compound, symmetry, theory, result
C32H28Br2N8O2, P-1, r²SCAN+rVV10, m*_DOS (electrons) 5.1 m_e; electron effective density of states (Nc) at 300 K 2.9e+20 cm⁻³; energy separation between the two lowest conduction bands 0.02 eV; effective mass of a hole (m*_h) 24 m_e; hole density-of-states effective mass 15 m_e; N_V (300 K) 1.4e+21 cm⁻³
hexagonal K6CdO4, "P6_3mc, no. 186", DFT (r2SCAN), m*_DOS (electrons) 0.44 m_e; electron effective density of states (Nc) at 300 K 7.2e+18 cm⁻³; energy separation between the two lowest conduction bands 2.04 eV; effective mass of a hole (m*_h) 33 m_e; hole density-of-states effective mass 36 m_e; N_V (300 K) 5.4e+21 cm⁻³
IrBiP, P21/c, DFT (r2SCAN), m*_DOS (electrons) 0.98 m_e; electron effective density of states (Nc) at 300 K 2.4e+19 cm⁻³; energy separation between the two lowest conduction bands 0.00 eV; effective mass of a hole (m*_h) 0.39 m_e; hole density-of-states effective mass 0.97 m_e; N_V (300 K) 2.4e+19 cm⁻³
trigonal AgZnGaF6, "P-31c, no. 163", DFT (r2SCAN), m*_DOS (electrons) 0.50 m_e; electron effective density of states (Nc) at 300 K 8.9e+18 cm⁻³; energy separation between the two lowest conduction bands 1.44 eV; effective mass of a hole (m*_h) 5.5 m_e; hole density-of-states effective mass 18 m_e; N_V (300 K) 1.9e+21 cm⁻³
monoclinic C20H8Br2O2, "P2_1/c, no. 14", r²SCAN+rVV10, m*_DOS (electrons) 2.7 m_e; electron effective density of states (Nc) at 300 K 1.1e+20 cm⁻³; energy separation between the two lowest conduction bands 0.00 eV; effective mass of a hole (m*_h) 5.3 m_e; hole density-of-states effective mass 6.3 m_e; N_V (300 K) 4e+20 cm⁻³
rhombohedral CsLi2LaI6, "R-3, no. 148", r²SCAN+rVV10, m*_DOS (electrons) 40 m_e; electron effective density of states (Nc) at 300 K 6.3e+21 cm⁻³; energy separation between the two lowest conduction bands 0.02 eV; effective mass of a hole (m*_h) 2.4 m_e; hole density-of-states effective mass 5.2 m_e; N_V (300 K) 3e+20 cm⁻³
monoclinic C12H13ClO, "Cc, no. 9", r²SCAN+rVV10, m*_DOS (electrons) 6.8 m_e; electron effective density of states (Nc) at 300 K 4.4e+20 cm⁻³; energy separation between the two lowest conduction bands 0.00 eV; effective mass of a hole (m*_h) 7.5 m_e; hole density-of-states effective mass 7.7 m_e; N_V (300 K) 5.4e+20 cm⁻³
cubic Sr2CaWO6, -, DFT (r2SCAN), m*_DOS (electrons) 2.9 m_e; electron effective density of states (Nc) at 300 K 1.3e+20 cm⁻³; energy separation between the two lowest conduction bands 0.49 eV; effective mass of a hole (m*_h) 2.4 m_e; hole density-of-states effective mass 6.7 m_e; N_V (300 K) 4.3e+20 cm⁻³
orthorhombic RbK2Sn2Br7, "Imm2, no. 44", r²SCAN+rVV10, m*_DOS (electrons) 1.3 m_e; electron effective density of states (Nc) at 300 K 3.9e+19 cm⁻³; energy separation between the two lowest conduction bands 0.29 eV; effective mass of a hole (m*_h) 0.53 m_e; hole density-of-states effective mass 1.4 m_e; N_V (300 K) 4.3e+19 cm⁻³
TlGaSiO4, P31c, DFT (r2SCAN), m*_DOS (electrons) 1.6 m_e; electron effective density of states (Nc) at 300 K 5.3e+19 cm⁻³; energy separation between the two lowest conduction bands 1.02 eV; effective mass of a hole (m*_h) 2.6 m_e; hole density-of-states effective mass 4.4 m_e; N_V (300 K) 2.3e+20 cm⁻³
monoclinic SrOsO3, "C2/m, no. 12", DFT (r2SCAN), m*_DOS (electrons) 3.4 m_e; electron effective density of states (Nc) at 300 K 1.6e+20 cm⁻³; energy separation to the next conduction band of the same spin 0.09 eV; effective mass of a hole (m*_h) 7.7 m_e; hole density-of-states effective mass 8.8 m_e; N_V (300 K) 6.6e+20 cm⁻³
monoclinic Sr2TiO(AsO4)2, "Cc, no. 9", DFT (r2SCAN), m*_DOS (electrons) 4.5 m_e; electron effective density of states (Nc) at 300 K 2.4e+20 cm⁻³; energy separation between the two lowest conduction bands 0.06 eV; effective mass of a hole (m*_h) 5.5 m_e; hole density-of-states effective mass 8.1 m_e; N_V (300 K) 5.8e+20 cm⁻³
orthorhombic Ba4GdSbO8, "Cmmm, no. 65", DFT (r2SCAN), m*_DOS (electrons) 0.57 m_e; electron effective density of states (Nc) at 300 K 1.1e+19 cm⁻³; energy separation to the next conduction band of the same spin 0.67 eV; spin splitting between the conduction band edges 0.00 eV; effective mass of a hole (m*_h) 5.0 m_e; hole density-of-states effective mass 3.4 m_e
cubic GeF3, "Fm-3m, no. 225", DFT (r2SCAN), m*_DOS (electrons) 1.3 m_e; electron effective density of states (Nc) at 300 K 3.9e+19 cm⁻³; energy separation between the two lowest conduction bands 2.58 eV; effective mass of a hole (m*_h) 1.4 m_e; hole density-of-states effective mass 7.4 m_e; N_V (300 K) 5e+20 cm⁻³
tetragonal LiTlI4, "I-4, no. 82", r²SCAN+rVV10, m*_DOS (electrons) 0.86 m_e; electron effective density of states (Nc) at 300 K 2e+19 cm⁻³; energy separation between the two lowest conduction bands 2.81 eV; effective mass of a hole (m*_h) 1.5 m_e; hole density-of-states effective mass 2.9 m_e; N_V (300 K) 1.2e+20 cm⁻³
antiperovskite Sr3PN, "Pm-3m, no. 221", r²SCAN+rVV10, m*_DOS (electrons) 0.60 m_e; electron effective density of states (Nc) at 300 K 1.2e+19 cm⁻³; energy separation between the two lowest conduction bands 0.00 eV; effective mass of a hole (m*_h) 0.54 m_e; hole density-of-states effective mass 1.0 m_e; N_V (300 K) 2.6e+19 cm⁻³